Within DFT-r2SCAN, the (B<sub>N</sub>–Mg<sub>B</sub>) defect complex in hexagonal BN (at the measured lattice, charge +1) (remark: such values missed their lab check, which had only other elements) is found to have an initial-state B 1s binding-energy shift from the perfect crystal (mean over 2 atoms 1.7 Å from the defect's centre) of 1.60 eV, an initial-state B 1s binding-energy shift from the perfect crystal (one atom 1.9 Å from the defect's centre) of 0.84 eV, an initial-state B 1s binding-energy shift from the perfect crystal (one atom 2.7 Å from the defect's centre) of 0.71 eV, an initial-state B 1s binding-energy shift from the perfect crystal (one atom 2.9 Å from the defect's centre) of 1.59 eV and an initial-state B 1s binding-energy shift from the perfect crystal (mean over 2 atoms 3.5 Å from the defect's centre) of 1.37 eV.